Calculations on ordered BaZr0.5Ti0.5O3 (space group Fm-3m) with GGA-PBE yield an energy relative to the P4/mmm structure of -14.48 meV/atom.
Calculations on ordered Hf0.5Zr0.5O2 (space group I41/a) with MACE-MPA-0 (machine-learned potential) yield an energy relative to the P4/mmm structure of -32.56 meV/atom.
Calculations on NaBiS2 (space group I41/amd) with r2SCAN+D3(BJ) (remark: doubtful: it includes the strain energy of another functional's geometry) yield an energy relative to the P4/mmm structure of -65.88 meV/atom.
With MACE-MPA-0 (machine-learned potential), we obtain for ordered SrZr0.5Ti0.5O3 (space group I4/m) an energy relative to the P4/mmm structure of -32.33 meV/atom.
With AM05, we obtain for Pb2ZrTiO6 (space group R3m) (remark: doubtful: it includes the strain energy of another functional's geometry) an energy relative to the P4/mmm structure of -21.52 meV/atom.
With rSCAN, we obtain for ordered Mg0.5Zn0.5O (space group P3m1) (remark: doubtful: it includes the strain energy of another functional's geometry) an energy relative to the P4/mmm structure of 10.95 meV/atom.
With r²SCAN, we obtain for NiCu (space group P-6m2) (remark: doubtful: it includes the strain energy of another functional's geometry) an energy relative to the P4/mmm structure of -25.91 meV/atom.
Calculations on CaPbHf2O6 (space group P4mm) with MACE-MPA-0 (machine-learned potential) yield an energy relative to the P4/mmm structure of -31.01 meV/atom.
Calculations on cubic ScPb2TaO6 (space group Fm-3m) with WC yield an energy relative to the P4/mmm structure of -25.22 meV/atom.
With rigid-ion Morse (force field), we obtain for Ba2SnTiO6 (space group P4mm) (remark: doubtful) an energy relative to the P4/mmm structure of -3.96 meV/atom.
With RPBE, we obtain for ordered SnZr0.5Ti0.5O3 (space group P4mm) (remark: doubtful: it includes the strain energy of another functional's geometry) an energy relative to the P4/mmm structure of -109.9 meV/atom.
With PET-OMat-S (machine-learned potential), we obtain for NiFe (space group Pm-3m) an energy relative to the P4/mmm structure of 143.9 meV/atom.
With r²SCAN, we obtain for Sr2SnTiO6 (space group Fm-3m) (remark: doubtful: it includes the strain energy of another functional's geometry) an energy relative to the P4/mmm structure of -8.29 meV/atom.
Calculations on LiCuH2 (space group P63/mmc) with MACE-MPA-0 (machine-learned potential) yield an energy relative to the P4/mmm structure of 117.0 meV/atom.